Calculated properties

CsBSe3 (P21/c), (22-1) surface by r2SCAN meta-GGA -> surface energy 0.16 J m⁻²
Nb3C (120) surface (Pmmn) by r2SCAN meta-GGA -> surface energy 2.72 J m⁻²